Crystal  Case  Theory  Remark  Result
clean Si(111) 2×2, adatom/rest-atom reconstructed  C atom (in C2H5S; bonded to 2 H, C and S) of reacted EtSH (split into C2H5S (on Si) and H (on Si)), adsorbed at an areal density of 0.65/nm²  PBEsol ΔSCF on r2SCAN+rVV10 geometries  not checked against measurements; the real surface's full reconstruction is left out; other products may be lower  core-level C 1s binding-energy shift (relative to C bonded to 2 H, C and S in gaseous EtSH) -1.68 eV
chlorinated α-Al2O3(0001), with 5.1 terminal Cl and 5.1 bridging OH per nm²  C atom (in C6H18N3Zr; bonded to 3 H and N; one of 6 alike) of the adsorbed product of the step O-H* + Zr(NMe2)4 → O-Zr(NMe2)3* + HNMe2, coverage 0.73 per nm²  PBEsol ΔSCF on r2SCAN+rVV10 geometries  not checked against measurements; the product may have lower forms  core-level C 1s binding-energy shift (relative to C bonded to 3 H and N in gaseous Zr(NMe2)4, a mean over 8 such atoms) 1.43 eV
dried amorphous SiO2, with strained, exposed Si and 1.4 free OH per nm²  C atom (bonded to 3 H and N; one of 8 alike) of intact adsorbed Zr(NMe2)4, coverage 0.69 per nm²  r2SCAN ΔSCF on r2SCAN+rVV10 geometries  not checked against measurements; one small patch, and a learned potential made the glass; the surface is metastable, as it has a lower form  core-level C 1s binding-energy shift (relative to C bonded to 3 H and N in gaseous Zr(NMe2)4, a mean over 8 such atoms) 0.81 eV; initial-state part of the C 1s shift (relative to C bonded to 3 H and N in gaseous Zr(NMe2)4, a mean over 8 such atoms) 1.53 eV; final-state (screening) part of the C 1s shift (relative to C bonded to 3 H and N in gaseous Zr(NMe2)4, a mean over 8 such atoms) -0.72 eV
HfO2 (amorphous, 6.7 surface OH per nm²)  C atom (bonded to 3 H and N; one of 6 alike) of intact adsorbed Al(NMe2)3, adsorbed at an areal density of 0.84/nm²  HSE06 ΔSCF on r2SCAN+rVV10 geometries  not checked against measurements; one small patch, and a learned potential made the glass; at best metastable, as a reacted form is lower  core-level C 1s binding-energy shift (relative to C bonded to 3 H and N in gaseous Al(NMe2)3) -1.05 eV
4H-silicon carbide  defect pair of Si-site Ga and C-site F (Ga(Si)–F(C)), 4H polytype, charge 0, on the Si site with 4 C at 1.89 to 1.90 Å and the C site with 4 Si at 1.89 Å, atom: C with 3 Si at 1.85 to 1.87 Å and 1 Ga at 1.95 Å, 2.0 Å from the defect  r2SCAN ΔSCF  such values missed their lab check  core-level C 1s binding-energy shift (relative to the same site in the perfect crystal) -0.20 eV; core-level C 1s binding-energy shift (relative to the mean over C's sites in the perfect crystal) -0.22 eV; initial-state part of the C 1s shift (relative to the same site in the perfect crystal) -0.07 eV; final-state (screening) part of the C 1s shift (relative to the same site in the perfect crystal) -0.13 eV
clean (100) facet of the cubic polymorph of TaN (distorted structure)  C atom (bonded to H and 2 C; one of 2 alike) of intact adsorbed pyrrole, adsorbed at an areal density of 0.65/nm²  r2SCAN ΔSCF on r2SCAN+rVV10 geometries  not checked against measurements; the thin slab distorts; the surface is metastable, as it has a lower form; the slab is probably too thin, so it may be 0.4 eV off  core-level C 1s binding-energy shift (relative to C bonded to H and 2 C in gaseous pyrrole, after adding the adsorbate-free surface's work function) -1.95 eV; initial-state part of the C 1s shift (relative to C bonded to H and 2 C in gaseous pyrrole, after adding the adsorbate-free surface's work function) 0.89 eV; final-state (screening) part of the C 1s shift (relative to C bonded to H and 2 C in gaseous pyrrole, after adding the adsorbate-free surface's work function) -2.84 eV
Pd(111) (clean surface)  C atom (in C5H5; bonded to H and 2 C, and to Pd of the surface; one of 5 alike) of reacted MgCp2 (split into C5H5Mg (on Pd) and C5H5 (on Pd)), adsorbed at an areal density of 0.95/nm²  RPBE ΔSCF on r2SCAN+rVV10 geometries  not checked against measurements; other products may be lower  core-level C 1s binding-energy shift (relative to C bonded to H, 2 C and Mg in gaseous MgCp2, after adding the adsorbate-free surface's work function) -0.72 eV
SiO2/4H-SiC(1-100)  C atom (bonded to 3 Si at 1.79 to 1.81 Å; 2.8 Å from the defect's centre; 0.8 Å into the 4H-SiC from the interface) at C on Si's site (charge -1; spin moment 1 μB; 2.3 Å into the 4H-SiC from the interface) in a stack  PBEsol ΔSCF on HSE06 geometries  atoms' shifts narrowly missed their lab check; one small model of the interface; the mean of any spin-split line  core-level C 1s binding-energy shift (relative to the same atom without the defect) -2.22 eV